According to r2SCAN+rVV10, wurtzite GaN with 16.7% La on the cation sublattice (zero stress, one Ga40La8N48 special quasirandom structure (SQS)) (remark: not checked against measurements) has an electromechanical coupling kt² of 2.2 %. At the DFT-r2SCAN level, Si at the Cu(111)/α-quartz SiO2(0001) coincidence interface with O-terminated SiO2 (solute at the most open of the Cu sites, 0.66 nm² of interface per solute, matching 4:1 surface unit cells, rotated 0°, SiO2 at 2.8% and 2.8% strain) (remark: not checked against measurements; an idealized interface, with no sites tried inside the SiO2) shows a segregation energy from a substitutional site in bulk Cu (negative if bound) of -1.64 eV. At the r2SCAN+rVV10 level, the reaction Ru(tmm)(CO)3 → Ru(tmm)(CO)3* (between the inhibitors; Ru(tmm)(CO)3 = tricarbonyl(trimethylenemethane)ruthenium) at a full inhibitor layer of benzaldehyde (bound by benzaldehyde → C7H5O* + ½ H2; 2.5 per nm²), less one molecule per cell, on bare Ru(0001) slab (1.57 nm² periodic slab model) (remark: not checked against measurements; the inhibitors move aside, over an unknown barrier; the top may be a constrained point on the way into the layer) shows a transition-state energy (relative to the separated reactants) of -0.43 eV and an activation barrier (from the adsorbed state) of 0.38 eV. At the HSE06 on r2SCAN geometries level, an O atom (bonded to 1 In, 1 Ga and 1 Zn at 1.89 to 2.07 Å) in amorphous InGaZnO4 (defect-free, quenched sample 6) (remark: such values missed their lab check; a learned potential made the glass) shows a quadrupole coupling C_Q of ¹⁷O of 5.16 MHz. According to RPBE//r2SCAN+rVV10, the reaction Sc(CH3)3* → Sc vacancy + Sc(CH3)3(g) at a top Sc atom (originally bonded to 6 F) on ScF3 (100) facet at its site of sixfold coordination (in-plane supercell area: 1.62 nm2) (remark: not checked against measurements; includes a rearrangement of the surface; the vacancy's form may be peculiar to r2SCAN+rVV10) has a desorption energy of the etch product of 2.86 eV. At the optB88-vdW//r2SCAN+rVV10 level, the reaction N-H* + AlMe3 → N-AlMe2* + CH4 (AlMe3 = trimethylaluminium) on a-Si3N4 surface bearing 4.3 NH2 groups and 4.3 NH groups per nm² (1.16 nm² periodic slab model) (remark: not checked against measurements; its edge-sharing tetrahedra may be unusually reactive; one patch of a glass that a learned potential made; the slab has a lower form) shows a reaction energy (from the separated reactants to the adsorbed products) of -1.69 eV, a reaction energy (from the separated reactants to the separated products) of -1.48 eV, a reaction energy (from the separated reactants to the separated products, with the surface annealed) of -2.26 eV and a desorption energy of the gaseous product of 0.21 eV. At the ωB97M-V//ωB97X-D3(BJ) level, gaseous Mo(SiH3)I3 shows a ground-state spin multiplicity of 3. According to ωB97M-V//ωB97X-D3(BJ), the gas-phase dissociative electron attachment e⁻ + ZnCpCl → ZnCl + Cp⁻ (remark: not checked against measurements) has a thermochemical threshold energy at 0 K of 1.14 eV.